Computed values

When aluminum replacing hafnium paired with tin replacing hafnium in monoclinic hafnium oxide (charge -1, atom: Sn with 7 O at 2.04 to 2.60 Å, part of the defect) is calculated with PBEsol ΔSCF on r2SCAN geometries (remark: such values missed their lab check, which had only other elements), the Sn 3d core-level binding energy shift relative to substitutional Sn on the Hf site in charge state 0 is -0.11 eV.

We ran PBEsol ΔSCF on r2SCAN geometries on palladium replacing tin in tetragonal rutile tin dioxide (charge 0, atom: Sn with 6 O at 2.05 to 2.07 Å, 3.2 Å from the defect) (remark: such values missed their lab check, which had only other elements) and found that its Sn 3d core-electron binding energy shift (ΔCEBE) relative to the pristine lattice is -0.10 eV.